| formula | symmetry | system | functional | remark | result |
|---|---|---|---|---|---|
| 3C-SiC | - | zirconium-for-carbon substitution (Zr$_{C}$), 1×10²⁰ cm⁻³ defects in the +2 charge state, Zr displaced on relaxation into an interstitial–vacancy-like pair, without phonon–carrier scattering | HSE06 (partly with r2SCAN force constants) + T-matrix and Boltzmann transport | the same calculation in r2SCAN missed its lab check on dopants that give free carriers; the defect's scattering is probably a little low; may not be converged in the phonon mesh; from a small supercell, whose images affect the defect strongly | lattice thermal conductivity at 300 K (with only the defect's force-constant change) 201 W/(m K) |
| sapphire (Al$_2$O$_3$) | - | antimony-for-aluminum substitution (Sb$_{Al}$), neutral defects, 1 × 10²⁰ cm⁻³, directionally averaged | r2SCAN + T-matrix and Boltzmann transport | this method missed its lab check; may not be converged in the phonon mesh | lattice thermal conductivity at 300 K (with only the defect's mass change) 30.1 W/(m K); lattice thermal conductivity at 300 K (with only the defect's force-constant change) 32.3 W/(m K) |
| wurtzite AlN | - | tungsten in an interstitial position (W$_{i}$), neutral defects, 1 × 10²⁰ cm⁻³, directionally averaged | r2SCAN + T-matrix and Boltzmann transport | this method missed its lab check | lattice thermal conductivity at 300 K (free paths limited by boundaries to 20 nm) 22.1 W/(m K); lattice thermal conductivity at 300 K (free paths limited by boundaries to 100 nm) 37.1 W/(m K); lattice thermal conductivity at 300 K (free paths limited by boundaries to 1000 nm) 51.6 W/(m K) |
| C | Fd-3m | Ag on C's site, neutral, 3 unpaired electrons | PBEsol (partly with r2SCAN force constants) + T-matrix and Boltzmann transport | the same calculation in r2SCAN missed its lab check; leaves out scattering by the defect's spin or reorientation; rough, as it's largely extrapolated to long waves; from a small supercell, whose images affect the defect strongly | lattice thermal conductivity at 300 K (1e21 defects/cm³) 119 W/(m K) |
| ZnInGaO$_4$ | R3m | lithium-for-indium substitution (Li$_{In}$), modeled as ordered, net charge -2 per defect, ignoring phonon scattering by free carriers, mean over all directions | r2SCAN + T-matrix and Boltzmann transport | this method missed its lab check on dopants that give free carriers; the defect's scattering is probably a little low; the real, disordered material conducts heat much less well; rough, as an atom is too loosely held to be harmonic | lattice thermal conductivity at 300 K (1e17 defects/cm³) 24.8 W/(m K); lattice thermal conductivity at 300 K (1e18 defects/cm³) 24.7 W/(m K); lattice thermal conductivity at 300 K (1e19 defects/cm³) 24.0 W/(m K); lattice thermal conductivity at 300 K (1e20 defects/cm³) 19.5 W/(m K); lattice thermal conductivity at 300 K (1e21 defects/cm³) 9.98 W/(m K) |
| diamond cubic Si | Fd$\bar{3}$m | substitutional lithium atom (Li$_{Si}$), defect density 1e20 cm-3, -1 charge state, 2 unpaired spins, electron-phonon scattering not included | r2SCAN + T-matrix and Boltzmann transport | this method missed its lab check on dopants that give free carriers; leaves out scattering by the defect's spin or reorientation; rough, as its electronic state depends on the k-points; rough, as an atom is too loosely held to be harmonic | lattice thermal conductivity at 300 K (free paths limited by boundaries to 20 nm) 12.2 W/(m K); lattice thermal conductivity at 300 K (free paths limited by boundaries to 100 nm) 20.7 W/(m K); lattice thermal conductivity at 300 K (free paths limited by boundaries to 1000 nm) 27.4 W/(m K) |
| wurtzite GaN | P63mc | interstitial Zn, charge +2, no free-carrier scattering, 1e20 defects/cm³, averaged over directions | PBEsol (partly with r2SCAN force constants) + T-matrix and Boltzmann transport | the same calculation in r2SCAN missed its lab check on dopants that give free carriers; the defect's scattering is probably a little low | lattice thermal conductivity at 300 K (with only the defect's force-constant change, as if it had no mass) 104 W/(m K) |